formula, symmetry, measured, theory, remark, result
YScN2, #123, -, r²SCAN, -, volume 13.1 Å³/atom
L11 CuNi, -, -, GGA-PBE, doubtful: it includes the strain energy of another functional's geometry, formation energy 0.04 eV/atom
Al3NiLa, #107, -, GGA-PBE, -, volume 19.4 Å³/atom
fluorite titania, #225, "TiO2 (anatase, I41/amd): band gap 3.25 eV", HSEsol, -, computed band gap 2.53 eV